Calculated properties

We ran PBEsol on the band of the antisymmetric C-H stretch of CH2 bonded to C and N (one mode per cell) at the reacting site after the step Hf(NEtMe)4 → Hf(NEtMe)3* + NEtMe* on clean β-Si3N4(0001) surface (1.5 nm² cell) (remark: the product may have lower forms) and found that its average length of the bonds undergoing the stretching vibration is 1.117 angstrom. When the band of the Si-H stretch of SiH bonded to three Si (4 modes per cell) at the reacting site after the step Si-H* + MoCl5 → Si-MoCl4* + HCl on Si(100)-(2×1):H with one H bonded to each Si of every dimer (1.2 nm² cell) is calculated with rev-vdW-DF2 (remark: the product may have lower forms), the average length of the bonds undergoing the stretching vibration is 1.501 angstrom. We ran PBEsol on the band of the Si-N stretch of NH2 bonded to Si (mixed with the motion of the slab's own bonds; one mode per cell) at the reacting site before the step N-H* + SiMe3(NMe2) → N-SiMe3* + HNMe2 on alpha-cristobalite SiO2 (101) surface carrying 4.9 × 10¹⁴ NH2/cm² (1.6 nm² cell) (remark: one of several forms of this termination) and found that its average length of the bonds undergoing the stretching vibration is 1.718 angstrom. We ran PBEsol on the band of the O-H stretch of weakly hydrogen-bonded OH bonded to two Al (one mode per cell) at the reacting site after the step O-H* + HfI4 → O-HfI3* + HI on hydroxylated α-Al2O3(0001), with 15.3 bridging OH per nm² (1.4 nm² cell) (remark: the product may have lower forms) and found that its average length of the bonds undergoing the stretching vibration is 0.975 angstrom.